First-principles data

Compound & System & Functional & Remark & Electron-impact ionization rate constant (Maxwellian EEDF, Te = 2 eV) [m³/s] & Electron-impact ionization rate constant (Maxwellian EEDF, Te = 3 eV) [m³/s] & Electron-impact ionization rate constant (Maxwellian EEDF, Te = 5 eV) [m³/s] & Electron-impact ionization rate constant (Maxwellian EEDF, Te = 10 eV) [m³/s] \\
\hline
gaseous BO(OH) & name: hydroxooxoboron & binary-encounter-Bethe (BEB) theory on Hartree-Fock orbitals with an ωB97M-V threshold & not checked against measurements & 3e-17 & 3.7e-16 & 3.3e-15 & 2.2e-14 \\
gaseous AlF3(thf) & name: trifluoro(tetrahydrofuran)aluminium & binary-encounter-Bethe (BEB) theory on Hartree-Fock orbitals with an ωB97M-V threshold & not checked against measurements & 6.4e-17 & 8.9e-16 & 9.2e-15 & 6.9e-14 \\
gaseous SnCl4(OMe2) & name: tetrachloro(dimethyl ether)tin & binary-encounter-Bethe (BEB) theory on Hartree-Fock orbitals with an ωB97M-V threshold & not checked against measurements & 2.9e-16 & 3.1e-15 & 2.4e-14 & 1.4e-13 \\
gaseous VOF3 & name: trifluorooxovanadium & binary-encounter-Bethe (BEB) theory on Hartree-Fock orbitals with an ωB97M-V threshold & not checked against measurements; Hartree-Fock's electronic state may differ from DFT's & 1.4e-17 & 2.4e-16 & 2.9e-15 & 2.5e-14 \\
gaseous AlH(OtBu) & name: (tert-butoxo)hydridoaluminium & binary-encounter-Bethe (BEB) theory on Hartree-Fock orbitals with an ωB97M-V threshold & not checked against measurements & 6.7e-16 & 3.9e-15 & 2.2e-14 & 1.1e-13 \\
gaseous CHF2 & name: difluoromethyl radical & binary-encounter-Bethe (BEB) theory on Hartree-Fock orbitals with an ωB97M-V threshold & not checked against measurements & 4.2e-17 & 3.4e-16 & 2.5e-15 & 1.7e-14 \\
gaseous ZrH2Cl & name: chlorodihydridozirconium & binary-encounter-Bethe (BEB) theory on Hartree-Fock orbitals with an ωB97M-V threshold & not checked against measurements; Hartree-Fock's electronic state may differ from DFT's; a structure keeps a stray imaginary mode & 4.1e-16 & 2.8e-15 & 1.6e-14 & 7.3e-14 \\
gaseous CFClBrI & name: bromochlorofluoroiodomethane & binary-encounter-Bethe (BEB) theory on Hartree-Fock orbitals with an ωB97M-V threshold & not checked against measurements & 3.9e-16 & 3.2e-15 & 2.1e-14 & 1e-13 \\